First-principles data

With PET-OMat-S (machine-learned potential), we obtain for AgNiY₂Mg (Cmmm, No. 65) (biaxial ε_∥ = +3%, (100) plane) a volume per atom of 23.2 Å³ per atom.